{"formula": "Al2O3", "sg": "Pna21", "case": "+1% biaxial strain in the (001) plane", "xc": "r²SCAN+D3(BJ)-ATM", "average electron effective mass [m_0]": 0.39}
{"formula": "GaSrLi₃Te₄", "sg": "#215", "xc": "BLYP", "average electron effective mass [m_0]": 0.26}
{"formula": "scheelite ReNaO₄", "case": "in the unit cell of AgReO₄", "xc": "DFT-PBE", "average electron effective mass [m_0]": 3.36}
{"formula": "cubic perovskite TiBaO₃", "case": "uniaxially strained by +2% along [001], zero transverse strain", "xc": "DFT (LDA)", "remark": "doubtful: the differences between the cells may be largely numerical noise or rounding", "average electron effective mass [m_0]": 0.55, "observed": "unstrained TiBaO3 (P4mm): electron mass = 6.5 m_e"}